Task: estimate the sX-LDA result for AgSb2PSe2 [No. 119].
Answer: computed band gap 0.00 eV

Task: estimate the HSE06 hybrid DFT result for CoErC [No. 131] (uniaxial strain ε = +0.8% along [100]).
Answer: computed band gap 0.00 eV

Task: estimate the HSE06 hybrid DFT result for pre-perovskite PbTiO3 [I4/m] (at 10 GPa).
Answer: computed band gap 3.04 eV

Task: estimate the HISS result for CuTmGe [No. 186].
Answer: computed band gap 0.00 eV

Q: What does optB88-vdW give for BeAs2 [No. 15] (under an applied pressure of 4 GPa)?
A: The computed band gap is 0.41 eV.

Task: estimate the GGA-PBEsol result for Y2La4Si3Se3 [No. 12].
Answer: computed band gap 0.00 eV

Q: What does r²SCAN-L give for AgC2N3 [No. 62] (biaxial ε∥ = +3%, (001) plane)?
A: The computed band gap is 3.77 eV.

Task: estimate the HISS+SOC result for Zr3TiC2Pb2 [P3m1].
Answer: computed band gap 0.00 eV